Computed values

* diamond cubic Si, vacancy-Sn pair (v$_{\mathrm{Si}}$–Sn$_{\mathrm{Si}}$), charge +1, spin 1/2, about C2h symmetry, nucleus: Si with 3 Si at 2.34 to 2.39 Å and 1 Sn at 2.89 Å, 3.86 Å from the atom with the most spin, mean of 4 alike: DD-PBE0 on HSE06 geometries (remark: sensitive to the k-mesh) spin density integrated over the atom's Voronoi cell 0.048 electrons